Simulation summary

formula	space group	system	method	result
IrO3	R-3c	(11-20) surface	r2SCAN	adsorption energy of H by r2SCAN -1.46 eV; adsorption energy of CH3 by r2SCAN -0.33 eV; adsorption energy of H less that of CH3 by r2SCAN -1.12 eV
FeRh₃	I4/mmm	-	r2SCAN	shear modulus 116 GPa; Young's modulus 300 GPa
Zr8In4N5	P3m1	no spin	r2SCAN	theoretical band gap 0.00 eV
O₈P₄	C2/c	(021)-oriented surface	r²SCAN+rVV10	surface energy 0.20 J/m2
Ag24ReP23S24	Cm	-	r2SCAN	bulk modulus 60 GPa
ordered Hf₀.₈Zr₀.₂N	I4/m	(100)-oriented surface	r2SCAN	surface energy 2.11 J/m2
N₃PZn₂	Cmc2₁	-	HSE06+D3	volume 10.2 Å³/atom
Li2CaSiSe4	I-42m	-	r²SCAN+rVV10	shear modulus 20 GPa; Young's modulus 52 GPa
Ba₈MoO₄₈Pt₈Te₇	P312	gap: G0W0	the Bethe-Salpeter equation (on r²SCAN's bands)	binding energy of the lowest singlet exciton by the Bethe-Salpeter equation 1.251 eV; height of the lowest singlet exciton above the lowest triplet 206.9 meV
Co3Ga2Ge2	R-3m	(01-15) surface, no spin	r²SCAN+rVV10	surface energy 1.51 J/m2
Ag₂GeS₂Se	Cmc2₁	-	r2SCAN	shear modulus 14 GPa; Young's modulus 38 GPa
Ni₅U	F-43m	neutral Ni vacancy, in the nickel-rich limit	r2SCAN	formation energy 1.29 eV